Computed values

formula, space group, case, method, remark, result
As₂BiLa₄Se, "P2/m, #10", "bismuth-site tungsten (W_Bi), on 1 of 4 sublattice sites", MACE-MPA-0 (machine-learned potential), doubtful, substitution energy E_sub 5.98 eV
Ga₂IrLa₅, "Pbam, #55", -, r2SCAN+SOC, doubtful: it includes the strain energy of another functional's geometry, E_form -0.62 eV atom⁻¹
ScNi2P2, I4/mmm, -, r2SCAN, -, DOS near E_F (about ±0.2 eV) 0.282 states/eV per atom
Br₂Cl₄HfTl₂, "C2/m, #12", -, PBEsol, -, mean atomic volume 28.7 Å^3/atom
Mo₂TaW₂, "R3̄m, #166", "(0001)-oriented surface, t_film = 9.1 Å", PBEsol+DMFT, -, maximum dynamically screened moment of a d shell in the paramagnetic state 0.120 μB; largest instantaneous d-shell magnetic moment 1.787 μB; quasiparticle mass enhancement 1/Z 1.056
ordered YP₀.₈Sb₀.₂, "R3̄m, #166", -, PET-OMat-S (machine-learned potential), -, mean atomic volume 24.0 Å^3/atom
LaPdBi2, -, "(101) film, about 8 Å thick (on the ordered crystal's own axes)", LDA, -, DOS near E_F (about ±0.2 eV) 0.707 states/eV per atom
Al₆NbNi₃Ta₂, "Cm, #8", "neutral nickel antisite on the aluminum site (Ni_Al) (site 1 of 6), supercell of 36 atoms", r2SCAN, -, largest displacement magnitude among host-lattice atoms 0.143 angstrom
Ga₄Sb₂SnTe, "Fmm2, #42", -, MACE-MPA-0+D3(BJ) (machine-learned potential), -, mean atomic volume 29.0 Å^3/atom
AsBi₂S₂, "C2/m, #12", "(010)-oriented surface, t_film = 8.1 Å", HISS, doubtful: the gap is so narrow that the bands may be crossed or inverted, calculated E_gap 0.03 eV
BaCdOPo, "P6₃mc, #186", -, PBEsol, -, E_form -1.44 eV atom⁻¹
SnGe4S2Se3, R3m, "(11-20) surface, 5.9 Å film", HISS, "doubtful: the cells may differ in a second way, such as a distortion that only some of them made, so their differences needn't come from the stated change", calculated E_g^dir 1.073 eV
GeO₆Ta₂, "Cc, #9", "oxygen-site sulfur (S_O) (site 4 of 6), on 1 of 24 sublattice sites", SevenNet-l3i5 (machine-learned potential), -, substitution energy E_sub 4.49 eV
CsF₆HgRb, "P3m1, #156", "neutral lithium in an interstitial position (Liᵢ), supercell of 27 atoms", r2SCAN, -, DOS near E_F (about ±0.4 eV) 0.583 states/eV per atom
Ag₆Au₂Mn, "C2/m, #12", "(100)-oriented surface, t_film = 11.7 Å", r2SCAN, -, calculated E_gap 0.00 eV
BrCl₅MnTl₂, "I4mm, #107", -, LDA, -, net magnetization 0.33 μB/atom